Formula  Space group  Functional  Result
Na2HPO4·H2O  P-1  r²SCAN  elastic constant C44 18.1 GPa; elastic constant C55 21.5 GPa; elastic constant C66 25.0 GPa; elastic constant C14 -3.1 GPa; elastic constant C15 1.0 GPa; elastic constant C16 -6.4 GPa
V6FePt  Pm-3  r²SCAN  elastic constant C11 420 GPa; elastic constant C12 108 GPa; elastic constant C44 94.0 GPa
Ba3BiN  Pm-3m  r2SCAN+rVV10  elastic constant C11 84.7 GPa; elastic constant C12 19.5 GPa; elastic constant C44 28.1 GPa
Pb3Zr2TiO9  Cm  r²SCAN  elastic constant C44 58.7 GPa; elastic constant C55 58.7 GPa; elastic constant C66 61.9 GPa; elastic constant C15 28.4 GPa; elastic constant C25 8.6 GPa; elastic constant C35 6.4 GPa